DFT results

SrHfAs2O8 (P-3m1) by PBEsol (remark: without LO-TO splitting) → highest zone-center phonon 975 cm-1
BaSrSnGe (Amm2) by LDA → formation energy -0.71 eV/atom